Al$_4$Cu$_2$Ir in #65, Ag$_{Cu}$, x_Ag = 25% / HSE12s / average DOS within approximately ±0.4 eV of the Fermi level 0.197 states/eV per atom
As$_2$Ga$_3$N in #25, neutral As$_{Ga}$ (site 1 of 4), calculated in a cell of 24 atoms / r²SCAN (remark: doubtful: the result may have an error that comes from the set-up or the analysis) / average displacement of first-nearest-neighbor atoms away from the defect site 0.254 Å